DFT results

| formula | symmetry | case | functional | remark | result | experiment |
|---|---|---|---|---|---|---|
| WReO$_{6}$ | P2$_{1}$/m | on the lattice of WMoO6 | rev-vdW-DF2 | - | calculated band gap 0.00 eV | - |
| PbTiBr6 | - | sheet, +1.6% uniaxial strain along a shortest lattice vector | GLLB-SC | - | hole mass (harmonic mean over directions) 1.184 m_e | - |
| BaCd$_{2}$Sb$_{2}$ | P$\bar{3}$m1 | on the lattice of BaCd2As2 | DFT-r2SCAN | without LO-TO splitting | highest zone-center phonon 177 cm⁻¹ | - |
| CoMg$_{2}$ | P$\bar{3}$m1 | - | DFT (LDA) | - | magnetic moment 0.39 μB per atom | - |
| Ni5Zn4Si | P4/mmm | - | revTPSS | - | density of states within about 0.2 eV of the Fermi level 0.377 states/eV per atom | - |
| PbRuO$_{3}$Se | Amm2 | - | DFT-PBE | doubtful: it includes the strain energy of another functional's geometry | formation energy -0.56 eV per atom | - |
| zinc-blende Si$_{0.5}$Ge$_{0.5}$ | - | -1.5% biaxial strain in the (001) plane | GW (G₀W₀@PBE) | - | calculated band gap 0.86 eV | Si0.5Ge0.5 (alloy, amorphous): optical gap = 1.43 eV (film, hydrogenated a-Si,Ge:H, about 50 at.% Ge, magnetron sputtered, Tauc plot) |
| Cs | Im-3m | +3% biaxial strain in the (111) plane | PBE+SOC | - | density of states within about 0.2 eV of the Fermi level 0.897 states/eV per atom; mean Fermi velocity 7.053 10⁵ m/s; mean in-plane stress, positive in tension 0.374 GPa | - |